We ran hybrid DFT (HSE06) on the Mg_{Si}–Oᵢ complex in 4H-silicon carbide (P6₃mc, hexagonal) (4H polytype, charge +1, spin 1/2, on the quasi-cubic site of Si, about C1 symmetry, nucleus: Si with 4 C at 1.86 to 1.90 Å, 1.87 Å from the atom with the most spin) and found that its net spin on the atom (in its Voronoi cell) is 0.004 electrons, its net s spin on the atom (in its PAW sphere) is -0.003 electrons, its net p spin on the atom (in its PAW sphere) is -0.008 electrons and its net d spin on the atom (in its PAW sphere) is 0.010 electrons.
When P on Si's site next to Ti on Si's site in β-Si3N4 (P63/m) (charge 0, spin 1/2, about C1 symmetry, nucleus: Si with 4 N at 1.73 to 1.74 Å, 4.59 Å from the atom with the most spin) is calculated with DD-PBE0 on HSE06 geometries, the net spin on the atom (in its Voronoi cell) is 0.003 electrons.
When the Pt_{Si}–Se_{Si} complex in Si (silicon) (charge 0, spin 1, about C3v symmetry, nucleus: Si with 3 Si at 2.34 to 2.36 Å and 1 Se at 2.42 Å, 3.92 Å from the atom with the most spin, mean of 3 alike) is calculated with hybrid DFT (HSE06) (remark: the ground state is unsure; sensitive to the k-mesh), the net spin on the atom (in its Voronoi cell) is 0.017 electrons, the net s spin on the atom (in its PAW sphere) is 0.001 electrons, the net p spin on the atom (in its PAW sphere) is 0.004 electrons and the net d spin on the atom (in its PAW sphere) is 0.001 electrons.
When W_{Hf} in orthorhombic HfO₂ (hafnium oxide) (Pca2₁, orthorhombic) (charge -2, spin 1, about C1 symmetry, nucleus: Hf with 7 O at 2.08 to 2.27 Å, 3.78 Å from the atom with the most spin) is calculated with r²SCAN on HSE06 geometries (remark: this charge is never the stable one; the electron may be partly the host's own), the net spin on the atom (in its Voronoi cell) is 0.007 electrons.